First-principles data

- La$_4$PTe$_2$Se (#10), keeping the La$_4$PTe$_2$S lattice: DFT-PBEsol elastic Debye temperature 255.7 K
- KIrS2 (P-3m1): DFT (r2SCAN) elastic Debye temperature 326.6 K
- CaZnOTe (#186): DFT-PBEsol elastic Debye temperature 279.4 K
- Ca$_2$CrAs$_3$ (#2): DFT-PBEsol elastic Debye temperature 277.0 K
- Sc$_5$Ga$_3$N$_8$ (#21): PET-OMat-S (machine-learned potential) elastic Debye temperature 714.1 K
- ScGaAlN$_3$ (#156): DFT-PBEsol elastic Debye temperature 807.2 K
- CrV$_2$ZnN (#123): DFT-PBEsol elastic Debye temperature 468.9 K
- MnNi$_2$Al$_3$ (#123): DFT-PBEsol elastic Debye temperature 556.0 K
- Ta$_3$Co$_4$Ge$_2$Si$_2$ (#71), keeping the Zr$_3$Co$_4$Ge$_2$Si$_2$ lattice: DFT (r2SCAN) elastic Debye temperature 408.3 K
- NbW$_2$Ge$_2$Si$_4$ (#42): DFT-PBEsol elastic Debye temperature 561.4 K
- Ca$_3$Ga (#123): DFT-PBEsol elastic Debye temperature 269.5 K
- Cu2Te (P21/c): r2SCAN+D3(BJ) elastic Debye temperature 234.1 K; vs experiment: Cu2Te (hexagonal, P6/mmm): Debye temperature 220 K